Computed values

crystal & case & method & remark & ε_vert(0→+1) − E_VBM [eV] & E_c − E_vert(0→+1) [eV] \\
\hline
glassy Al40O60 & substitutional As impurity at the Al site, mean over sites & HSE06 & this method missed its lab check; a learned potential made the glass; often inside a band & 0.11 & 5.35 \\
a-InGaZnO$_{4}$ & Cd$_\text{Zn}$ center, mean over sites & HSE06 & this method missed its lab check; a learned potential made the glass; only 1 of 6 sites gave a value & -0.23 & 2.73 \\